With TASK on r2SCAN geometries, we obtain for SnO2 (P42/mnm) with Zr on 6.25% of the Sn sites (1.7×10²¹ cm⁻³) (periodic array of neutral dopants, at the undoped r2SCAN lattice, no spin-orbit coupling) (remark: not checked against measurements) a mean energy of the Zr d level in the conduction band relative to the VBM of 5.94 eV, a Zr d-band minimum in the conduction band (relative to EV) of 5.00 eV, an E_max(Zr d level in CB) − Ev of 6.86 eV, a filling fraction of the Zr d band within the conduction band of 0.0 % and a Zr character of the Zr d level in the conduction band of 60 %.